crystal & symmetry & case & method & remark & result \\
\hline
trigonal Ga3PbTe3I2 & P3m1 & - & r²SCAN+rVV10 & - & shear modulus 13 GPa; Young's modulus 33 GPa \\
ZnAl2SiN4 & Pmn21 & (110) surface & r²SCAN & - & ionization energy 5.6 eV \\
orthorhombic Ge2AsTe3 & Immm & - & r²SCAN+rVV10 & - & shear modulus 22 GPa; Young's modulus 60 GPa \\
rhombohedral Pt45Zr6Sc12Y & R3m & - & r²SCAN & - & formation energy -1.1 eV/atom \\
orthorhombic LiSiB & Pnma & - & r²SCAN & - & energy of the cheapest swap of two unlike atoms 1.84 eV \\
rhombohedral Ag14Pd3Ca2 & R-3m & - & r²SCAN & - & formation energy -0.2 eV/atom \\
monoclinic Fe2GeAs & P21/c & - & r²SCAN & - & calculated band gap 0.0 eV \\
orthorhombic Nb3N(031) surface & Pnma & - & r²SCAN & - & work function 4.1 eV \\
rhombohedral PbHfO3 (lead hafnate) & R-3 & - & HSE & - & formation energy -2.6 eV/atom \\
orthorhombic Ti5Ca2O9(010) surface & Pmm2 & - & r²SCAN+U & with the H2O split & adsorption energy of H2O on a metal or metalloid ion -1.89 eV; adsorption energy of CO on a metal or metalloid ion less that of H2O 1.42 eV \\
trigonal Pd6K2B3 & P-3 & - & r²SCAN & - & volume 27 Å³/atom \\
YNi2Cu3 & P6/mmm & - & r²SCAN & - & shear modulus 63 GPa; Young's modulus 165 GPa \\
orthorhombic La3P2N(013) surface & Pnma & - & r²SCAN & - & ionization energy 3.7 eV \\
Zn(OH)Cl & Pbca & - & HSE & - & calculated band gap 5.3 eV \\
monoclinic Au28AgSr16 & P2/m & - & r²SCAN+rVV10 & - & mean surface energy of the equilibrium shape 0.78 J/m²; share of the equilibrium shape on its main form of face 35 %; flatness of the equilibrium shape 1.64; elongation of the equilibrium shape 1.04; sphericity of the equilibrium shape 0.89; formation energy of a 5 nm particle -0.547 eV per atom \\
monoclinic ZrAl2ZnN4 & Pc & Ni_Zr & the study of a defect (r²SCAN, against HSE06's band edges) & - & defect's formation energy in mid-gap, under the growth that favours it 3.61 eV \\